{"compound": "Ba5Hg3O", "space_group": "P4/mmm", "system": "(001) surface", "method": "RPBE", "energy of nitrogen adsorption with the revised Perdew–Burke–Ernzerhof (RPBE) functional [eV]": 0.37}
{"compound": "MoFeSi", "space_group": "Cmcm, #63", "system": "(130) surface plane", "method": "RPBE", "energy of nitrogen adsorption with the revised Perdew–Burke–Ernzerhof (RPBE) functional [eV]": -0.96}
{"compound": "Ca₃AgSi₃", "space_group": "C2/m, #12", "system": "(201̄) surface plane", "method": "RPBE", "energy of nitrogen adsorption with the revised Perdew–Burke–Ernzerhof (RPBE) functional [eV]": -0.53}
{"compound": "Sr₃Zn₂Sn₂", "space_group": "Immm, #71", "system": "(001) surface plane", "method": "RPBE", "energy of nitrogen adsorption with the revised Perdew–Burke–Ernzerhof (RPBE) functional [eV]": 0.87}
{"compound": "Y₇In₃O₂", "space_group": "Cmmm, #65", "system": "(010) surface plane", "method": "RPBE", "energy of nitrogen adsorption with the revised Perdew–Burke–Ernzerhof (RPBE) functional [eV]": -1.04}
{"compound": "Re2Fe", "space_group": "I4/mmm", "system": "(103) surface", "method": "RPBE", "energy of nitrogen adsorption with the revised Perdew–Burke–Ernzerhof (RPBE) functional [eV]": -1.54}
{"compound": "Ti₅TaC₆", "space_group": "C2/m, #12", "method": "RPBE", "energy of nitrogen adsorption with the revised Perdew–Burke–Ernzerhof (RPBE) functional [eV]": 0.25}
{"compound": "La₄N₃F", "space_group": "R3̄m, #166", "system": "(0001) surface plane", "method": "RPBE", "energy of nitrogen adsorption with the revised Perdew–Burke–Ernzerhof (RPBE) functional [eV]": -1.52}